[r2SCAN] ordered K0.5Na2.5TeF (P4/mmm): static permittivity = 11